First-principles data

At the DFT (LDA) level, CdLi4As2 in R-3m shows an average volume per atom of 16 Å³/atom.
At the DFT-PBEsol level, Hg4SrAs2 in R-3m (uniaxial strain ∥ [11-20]: -1.6%) shows an average volume per atom of 24 Å³/atom.
According to DFT (r2SCAN), PdInF6 in P-1 (uniaxial strain ∥ [100]: +1.2%) (remark: doubtful: the average over energy may be far from the value at the Fermi level itself, and can even change the other way) has a density of electronic states g(E) within roughly 0.2 eV on either side of the Fermi level of 0.586 states/eV per atom.
According to DFT (r2SCAN), HfMn3Ga8 in P3m1 has a density of electronic states g(E) within roughly 0.4 eV on either side of the Fermi level of 0.393 states/eV per atom, a spin polarization P close to the Fermi level of -9.90 % and a largest local spin magnetic moment μ_spin of 3.969 μB.
According to DFT (LDA), C6I6 in P21/c has a m_e* of 0.72 m0.
According to MACE-MPA-0 (machine-learned potential), V2Mn3CoPb2 in R3m has a formation enthalpy of 0.3 eV/atom.
According to r²SCAN-L, Ti3AlN in Pm-3m (+2.4% uniaxial strain along [001]) has an average volume per atom of 14 Å³/atom.
At the DFT (r2SCAN) level, W2Si3C5 in Imm2 (uniaxial strain ∥ [010]: -1.5%) shows a density of electronic states g(E) within roughly 0.2 eV on either side of the Fermi level of 0.371 states/eV per atom, an energy difference ΔE with respect to the unstrained lattice of 2.481 meV atom⁻¹ and a uniaxial stress σ (positive in tension) of -4.607 GPa.